{"compound": "rhombohedral BaTiO3", "space_group": "R3m", "system": "vanadium (V, which isn't a vacancy) on Ti's site", "method": "r2SCAN meta-GGA", "nearest-neighbour V–O distance, charge state +1 [Å]": 1.75, "V off-site displacement, q = +1 [Å]": 0.05, "nearest-neighbour V–O distance, charge state 0 [Å]": 1.77, "V off-site displacement, q = 0 [Å]": 0.02, "nearest-neighbour V–O distance, charge state -1 [Å]": 1.98, "V off-site displacement, q = -1 [Å]": 0.09}
{"compound": "Y₃Al₅O₁₂ garnet", "system": "vanadium at the Y position", "method": "HSE06 hybrid DFT", "nearest-neighbour V–O distance, charge state +2 [Å]": 1.87, "V off-site displacement, q = +2 [Å]": 0.63, "nearest-neighbour V–O distance, charge state +1 [Å]": 1.97, "V off-site displacement, q = +1 [Å]": 0.49, "nearest-neighbour V–O distance, charge state 0 [Å]": 2.12, "V off-site displacement, q = 0 [Å]": 0.34}